Calculated properties

Calculations on wurtzite Al<sub>0.75</sub>Sc<sub>0.25</sub>N doped with O (12.5% of anion sites), charge-compensated by cation vacancies (4.17% of cation sites) (stress-free, one quasi-random Al34Sc12N42O6 cell, uniform polarization reversal through the layered hexagonal structure) with HSE06 on r²SCAN+rVV10 geometries yield a calculated band-gap energy (at the transition state) of 3.45 eV.

With HSE06 on r²SCAN+rVV10 geometries, we obtain for perovskite BaTiO3 with 1 Zr for Ti in 8 formula units (stress-free, space group R3m) (remark: not checked against measurements) a calculated band-gap energy of 4.00 eV.

Calculations on α-PbO2-type TiO2 with 6 Hf for Ti in 8 formula units (one quasi-random cell, stress-free, space group Pc) with HSE06 on r²SCAN+rVV10 geometries (remark: not checked against measurements; the α-PbO2-type cell's phonons weren't tested) yield a calculated band-gap energy of 5.13 eV.

Calculations on w-Zn<sub>0.67</sub>Mg<sub>0.33</sub>O with 2.08% Se on the anion sublattice (stress-free, one quasi-random Zn32Mg16O47Se cell) with HSE06 (remark: this method missed its lab check) yield a calculated band-gap energy (counting any defect levels) of 2.82 eV.